First-principles data

gaseous Al(SH)2, name: bis(sulfanyl)aluminium; CCSD(T)//ωB97X-D3(BJ) (remark: not checked against measurements); first vertical ionization energy 7.99 eV; ionization energy (adiabatic) 7.16 eV; EA_vert 1.58 eV; adiabatic electron affinity EA_ad 2.03 eV; vertical electron detachment energy of the anion 2.38 eV